DFT results

Y₂Lu₃Mg (P4/mmm); SevenNet-l3i5 (machine-learned potential); lowest q = 0 optical phonon frequency ν_opt (minus sign if imaginary) 38.89 1/cm
Ag₂ZnPt (P4mm); r2SCAN+SOC; cell volume per atom 15.7 Å^3/atom